Computed values

Formula	Symmetry	System	Theory	Remark	E_vac − EF [eV]	experimental value
AuCu	I41/amd	(101) surface, 10.3 Å film	r²SCAN	-	4.69	-
ordered Mn2Ga0.5Al2.5	C2/m, monoclinic	(100) facet, 5.9 Å film	GGA-PBEsol	-	4.40	-
Ta10Nb3	P-1	(010) surface, 10.8 Å film	GGA-PBEsol	-	3.96	-
AlB2-type HfB2	P6/mmm	(10-11) surface, 14.9 Å film	HSE	-	4.31	HfB2 (P6/mmm): work function = 3.83 eV
MoW2Ta3	-	(100)-oriented film, about 8 Å thick (on the ordered crystal's own axes), with Nb for the outermost W	r²SCAN	-	3.66	-
MoRh2Co	I4/mmm	(100) surface, 3.8 Å film	r2SCAN+rVV10	-	4.85	-
Al3Fe4	-	(001)-oriented film, about 10 Å thick ({100} on the underlying cubic axes)	HISS	doubtful	3.49	-
Ti2RuCoSi2	Pmn21	(100) surface, 7.6 Å film	BEEF-vdW	-	4.59	-
Cu3Ni	Pmmn, orthorhombic	(001) facet, 4.3 Å film	DFT-LDA	-	5.20	-
FeZr3N	Cmcm, orthorhombic	(110) facet, 12.5 Å film	r2SCAN+rVV10	-	3.14	-
Zn3AuNi	P2_1/m, monoclinic	(010) facet, 3.7 Å film	GGA-PBEsol	-	3.87	-
Au2Al	Pnma	(100) surface, 10.2 Å film	r²SCAN	-	4.66	-
Bi2In3Ba2	-	(100)-oriented film, about 12 Å thick (on the ordered crystal's own axes), with Sb for the outermost Bi	DFT-LDA	-	3.56	-
Ti3Zn2Ga	P4/mmm	(101) surface, 8.1 Å film	DFT-LDA	-	4.07	-
ordered In0.5Ga0.25Al0.25Te	I-42m, tetragonal	(100) facet, 16.6 Å film	GGA-PBEsol	-	4.77	-
NbCaB4	P6/mmm, hexagonal	(11-20) facet, 4.6 Å film	r²SCAN	-	3.58	-
Ti2Co	-	(001) film, about 10 Å thick ({100} on the underlying cubic axes), with Nb for the outermost Ti	r²SCAN	doubtful	4.26	-
AgIn8	I4/mmm	(100) surface, 9.8 Å film	HSE03	-	3.88	-
Au3Hf2	P4/nmm, tetragonal	(100) facet, 8.8 Å film	HSE	-	3.89	-
CaPtGeSi2	I4mm	(100) surface, 6.4 Å film	MGGAC	-	4.27	-
Mg4IrCu2	-	(0001) film, about 14 Å thick (on the ordered crystal's own axes)	HSE	-	3.41	-
PtSn2TaSe8	Pm, monoclinic	2D form, 2 layers	r2SCAN+rVV10	-	5.35	-
Cu8Pd	-	(100)-oriented film, about 12 Å thick ({110} on the underlying cubic axes), with Ag for the outermost Cu	HSE	-	4.07	-
SnCuRhMg	F-43m, cubic	(110) facet, 8.9 Å film	GGA-PBEsol	-	4.10	-
Al3Ag4	-	(100)-oriented film, about 11 Å thick ({211} on the underlying cubic axes)	HSE12s	-	4.42	-
Cu4Mg2Ca	I4/mcm, tetragonal	(100) facet, 7.7 Å film	DFT-LDA	-	3.61	-
Y2CaO2	I4/mmm, tetragonal	(100) facet, 7.8 Å film	r²SCAN	-	2.73	-
Zn5Ir2La5	-	(100)-oriented film, about 12 Å thick (on the ordered crystal's own axes), with Sc for the outermost La	SG4	-	3.00	-
CuAgLa2	Pmn2_1, orthorhombic	(100) facet, 7.0 Å film	HISS+SOC	-	3.06	-
SrBiAs	Cmcm	(001) surface, 10.8 Å film	SG4	-	3.50	-
WTi6O12	R-3, rhombohedral	(10-11) facet, 11.3 Å film	r²SCAN	-	4.43	-
SrPt2As2	P21/c	(010) surface, 6.7 Å film	HSE	-	3.96	-